Calculated properties

AcCoOsO6 [P312], neutral O vacancy, 27-atom cell, from the pure elements by r²SCAN (remark: doubtful) -> ΔEf 3.3 eV
TiNbSi [P-62m] by PET-MAD-S 1.6 (machine-learned potential) -> lowest zone-center optical phonon frequency (negative if imaginary) 152.3 cm-1
RbK2ReO4 [I-4] by revPBE0 -> V/N 21 Å³/atom
LaY2In9 [P4/mmm], Sc_Y, 1 in 4 by GGA-PBEsol -> density of electronic states g(E) within roughly 0.4 eV on either side of the Fermi level 0.446 states/eV per atom
Co3Al [Fm-3m], (110) surface, 4.0 Å film by GGA-PBEsol -> total magnetic moment per atom 1.0 μB per atom
MgCu4In [F-43m], Au substituting for Cu, 1 in 16 by GGA-PBEsol -> density of electronic states g(E) within roughly 0.4 eV on either side of the Fermi level 0.392 states/eV per atom
Tl5BiTe4, (110) film, about 9 Å thick (on the ordered crystal's own axes), with In for the outermost Tl by HSE12s -> VBM depth below vacuum 4.6 eV
ScNbCo2 [P4/mmm], (110) facet, 8.6 Å film by r²SCAN -> total magnetic moment per atom 0.3 μB per atom
RuB [Immm], (100) surface, 4.3 Å film by HSE06 -> electron work function 4.5 eV
ScGeBiTe4 [R3m], sheet, 1 layer by GW (G0W0@r²SCAN) -> theoretical smallest direct gap 1.493 eV
CrPd2O6, Va_O^0 (next to 1 Cr and 2 Pd) in a sheet, 27-atom cell by GGA-PBEsol (remark: doubtful: the run may have ended in a false, metastable or unconverged electronic or spin state) -> electron affinity χ 6.8 eV
chalcopyrite MgSiP2 [I-42d], Zn substituting for Mg, 1 in 8 by LDA -> theoretical largest eigenvalue gap in the neighborhood of the Fermi level 1.307 eV, theoretical HOMO-LUMO energy gap ΔEHL 1.307 eV [measured: undoped MgSiP2 (chalcopyrite, I-42d): band gap 2.03 eV]
ordered La2YSb1.5P0.5 [Amm2] by PET-OMAD-S (machine-learned potential) -> bulk modulus B 58 GPa
Sr4Au3Bi [I4/mmm], Bi_Sr^0, 32-atom cell, from the pure elements by GGA-PBEsol (remark: doubtful) -> ΔEf 1.1 eV
BaMnCO3F2 [P63/m] by HSE06 -> theoretical largest eigenvalue gap in the neighborhood of the Fermi level 5.463 eV, theoretical HOMO-LUMO energy gap ΔEHL 5.463 eV, largest local spin magnetic moment μ_spin 4.352 μ_B
CaY2Te3, (010) film, about 9 Å thick by rMS-RPBEl -> electron work function 2.5 eV